First-principles data

- Si–O bond cleavage in SiF3-OAs(OH)2 (a cluster model of As-doped oxide) by aqueous H3PO4, 3 further explicit waters, etchant at 1 mol/L, associative path: r²SCAN-D4/SMD//B3LYP-D4 (remark: this method missed its lab check; the change with temperature is unreliable) log10 of the pseudo-first-order Eyring rate constant per bond in s⁻¹ at 80 °C and 1 mol/L etchant 5.4, log10 of the pseudo-first-order Eyring rate constant per bond in s⁻¹ at 160 °C and 1 mol/L etchant 4.6
- surface reaction CCHCHCHC* + O* ⟶ CCHCCHC* + OH* on the Co(0001) slab: rev-vdW-DF2 (remark: not checked against measurements) energy change of the surface reaction, each species adsorbed on its own 0.80 eV